## NbSnS2Se2 (space group P-6m2), at 0.5 GPa
LDA+SOC results
N(E) within ~0.2 eV of E$_{F}$: 0.580 states/eV per atom

## tetragonal SnCdSeTe (space group P4mm, tetragonal)
DFT-PBEsol results
N(E) within ~0.2 eV of E$_{F}$: 0.220 states/eV per atom
Fermi-surface average of v$_{F}$: 6.092 10⁵ m/s
Hill-averaged shear modulus G$_{H}$: 18.76 GPa
Young's modulus (Voigt–Reuss–Hill average): 49.57 GPa
VRH Poisson's ratio: 0.321
longitudinal acoustic velocity (polycrystalline average): 3.250 km s⁻¹

## tetragonal MoCo$_{4}$Al$_{3}$ (space group P4/mmm, tetragonal)
vdW-DF-cx results
N(E) within ~0.2 eV of E$_{F}$: 0.520 states/eV per atom
near-E$_{F}$ spin polarization: 55.20 %
maximum site-projected spin moment: 0.718 Bohr magnetons

## tetragonal Sc$_{3}$Rh$_{2}$Pt (space group P4/mmm, tetragonal)
DFT-HSE06 results
remark: doubtful
N(E) within ~0.2 eV of E$_{F}$: 0.402 states/eV per atom